First-principles data

crystal; symmetry; system; functional; remark; result
CdBiS2I; C2/m; -; PET-OMat-S (machine-learned potential); -; softest optical mode frequency at q = 0 (negative if unstable) 19.46 cm⁻¹
tetragonal AgCsMgTe2; No. 119; -; r²SCAN; -; "softest optical mode frequency at q = 0 (negative if unstable) 42.57 cm⁻¹; ⟨ε∞⟩ 5.383; static refractive index n(0) averaged over directions 2.320; extraordinary minus ordinary refractive index -0.163"
Ga4PAs2Sb; I-4; -1% uniaxial strain along [110]; r²SCAN; -; softest optical mode frequency at q = 0 (negative if unstable) 78.57 cm⁻¹
Sr4BiTe2Br; I4/mmm; -; r²SCAN; -; softest optical mode frequency at q = 0 (negative if unstable) 46.88 cm⁻¹
orthorhombic AlCo5Ta2; No. 21; -; EAM (force field); -; softest optical mode frequency at q = 0 (negative if unstable) 71.38 cm⁻¹
orthorhombic AsAuKRb; No. 40; -; HSEsol+SOC; -; softest optical mode frequency at q = 0 (negative if unstable) 46.22 cm⁻¹
monoclinic Mg2N3Ta; No. 15; -; r²SCAN; -; "softest optical mode frequency at q = 0 (negative if unstable) 118.5 cm⁻¹; mean phonon thermal conductivity κph at a temperature of 300 K 22.75 W m-1 K-1; orientation-averaged phonon thermal conductivity at 300 K for isotopically pure material 22.95 W m-1 K-1"
Cu3Ti; Fm-3m; -; GGA-PBEsol; -; softest optical mode frequency at q = 0 (negative if unstable) 157.9 cm⁻¹
SiSSe; C2/m; -4.5% biaxial strain in the (001) plane; rVV10; -; softest optical mode frequency at q = 0 (negative if unstable) 66.79 cm⁻¹
γ-CsPbI3; Pnma; +0.5% biaxial strain in the (001) plane; r²SCAN; -; softest optical mode frequency at q = 0 (negative if unstable) 16.55 cm⁻¹
rhombohedral ordered Ge0.1Sn0.9; No. 160; -; r²SCAN; -; softest optical mode frequency at q = 0 (negative if unstable) 27.81 cm⁻¹
NbNi2Cu; P4/mmm; -; PET-OMat-S (machine-learned potential); -; softest optical mode frequency at q = 0 (negative if unstable) -109.3 cm⁻¹
monoclinic AgC2Cu; No. 12; -; r²SCAN; -; softest optical mode frequency at q = 0 (negative if unstable) 111.2 cm⁻¹
orthorhombic GeMoPdSi; No. 31; -; PET-OMat-S (machine-learned potential); doubtful: it relaxed to a cell whose proportions differ from the given one's by over 8%; softest optical mode frequency at q = 0 (negative if unstable) 81.30 cm⁻¹
TiPd7; Fm-3m; +3% biaxial strain in the (001) plane; EAM (force field); -; softest optical mode frequency at q = 0 (negative if unstable) 52.13 cm⁻¹
InGa4AlN6; P3m1; -; r²SCAN; -; "softest optical mode frequency at q = 0 (negative if unstable) 64.81 cm⁻¹; ⟨ε∞⟩ 5.597; static refractive index n(0) averaged over directions 2.366"
tetragonal EuGaSiZn2; No. 107; -; HISS; -; softest optical mode frequency at q = 0 (negative if unstable) 92.77 cm⁻¹
tetragonal AlGaLa6Zn4; No. 139; -; GGA-PBEsol; -; softest optical mode frequency at q = 0 (negative if unstable) 28.75 cm⁻¹
rhombohedral As4Ga4InP; No. 160; -; GFN1-xTB (tight binding); -; softest optical mode frequency at q = 0 (negative if unstable) 21.87 cm⁻¹
monoclinic Ca6Se3Te2; No. 12; -; r²SCAN; -; softest optical mode frequency at q = 0 (negative if unstable) 71.98 cm⁻¹
tetragonal rubidium tellurate; No. 139; -; GGA-PBEsol; -; "softest optical mode frequency at q = 0 (negative if unstable) 93.79 cm⁻¹; ⟨ε∞⟩ 3.798; static refractive index n(0) averaged over directions 1.949"
orthorhombic ordered Hg0.75Zn0.25Te; No. 38; under 2 GPa pressure; SOGGA11; -; softest optical mode frequency at q = 0 (negative if unstable) 17.95 cm⁻¹
tetragonal Al3Rh2Ru; No. 123; -; GGA-PBEsol; -; "softest optical mode frequency at q = 0 (negative if unstable) 121.3 cm⁻¹; basal-plane ρe-ph at 300 K 5.546 μΩ·cm; phonon-induced electrical resistivity in the c direction at 300 K 4.711 μΩ·cm; EPC constant λ 0.144; mean free path le of conduction electrons at 300 K 36.42 nm"
In3AlSb2As2; C2; at 1.5 GPa; HSE; -; softest optical mode frequency at q = 0 (negative if unstable) 50.88 cm⁻¹
tetragonal K2Li2SeTe; No. 99; -1.2% axial strain in the [110] direction; HISS; -; softest optical mode frequency at q = 0 (negative if unstable) 80.53 cm⁻¹
hexagonal Ta4Ti3; No. 191; -; SevenNet-l3i5 (machine-learned potential); -; softest optical mode frequency at q = 0 (negative if unstable) 61.15 cm⁻¹
rhombohedral Cl2F2La2Se; No. 166; +2.4% axial strain in the [1-100] direction; PET-MAD-S 1.6+D3(BJ) (machine-learned potential); -; softest optical mode frequency at q = 0 (negative if unstable) 51.26 cm⁻¹
tetragonal BeLi2Sb2Zn; No. 115; -; PET-OMat-S (machine-learned potential); -; "softest optical mode frequency at q = 0 (negative if unstable) 46.18 cm⁻¹; mean phonon thermal conductivity κph at a temperature of 300 K 3.236 W m-1 K-1; κph(300 K) perpendicular to the c axis 3.489 W m-1 K-1; c-axis phonon thermal conductivity κph at T = 300 K 2.729 W m-1 K-1; orientation-averaged phonon thermal conductivity at 300 K for isotopically pure material 3.263 W m-1 K-1"
Na2Rb2SSe; P4mm; -; PET-OMat-S (machine-learned potential); -; softest optical mode frequency at q = 0 (negative if unstable) -91.63 cm⁻¹
cubic AgCdH6Rh; No. 216; -; r²SCAN; -; "softest optical mode frequency at q = 0 (negative if unstable) -413.7 cm⁻¹; ⟨ε∞⟩ 6.054; static refractive index n(0) averaged over directions 2.461; extraordinary minus ordinary refractive index 0.000"
orthorhombic CsIn2; No. 74; -; GGA-PBEsol; -; softest optical mode frequency at q = 0 (negative if unstable) 38.84 cm⁻¹
rhombohedral zinc tin phosphide; No. 160; keeping the ZnSnAs2 lattice; PET-MAD-S 1.6 (machine-learned potential); -; softest optical mode frequency at q = 0 (negative if unstable) 67.45 cm⁻¹